Calculations on an In atom (bonded to 6 O; 2.97 Å from the defect) at interstitial H (charge -1; as H on metal; nearest metals Ga at 1.8 Å, In at 1.9 Å, In at 3.0 Å, In at 3.6 Å and In at 3.7 Å) in a-InGaO (In:Ga = 1:1) with HSE06 on r²SCAN geometries (remark: such values missed their lab check, which had only other elements; a learned potential made the glass; usually not the lowest form at this charge; includes a lasting rearrangement of the glass) yield a ¹¹⁵In quadrupole coupling C_Q (eQV_zz/h) of 259 MHz.
With RPBE//rev-vdW-DF2, we obtain for the reaction cyclo[C(CH3)(NCH3)N(CH3)SiH]* → SiHC(CH3)(NCH3)2* on Ni/Si-terminated NiSi(010) (axes b < a < c) a forward activation barrier from the adsorbed reactant of 0.32 eV.